Computed values

| Crystal | System | Functional | Remark | O K-edge absorption cross section at the 1st of 2 peaks [Mb] | Maximum cross-section σ<sub>max</sub> of O K-edge absorption peak 2 of 2 [Mb] |
|---|---|---|---|---|---|
| a-InGaZnO<sub>4</sub> (cooling rate 270 K/ps) | O atom (neighbours Ga at 1.93 Å (which has 5 O), Zn at 2.04 Å (4 O), In at 2.19 Å (6 O), In at 2.22 Å (6 O)), defect-free, melt-quenched sample 4, broadened by 1 eV, energy scale aligned to the experimental peak of ZnO | r2SCAN with a full core hole | not checked against measurements; a learned potential made the glass | 1.29 | 0.85 |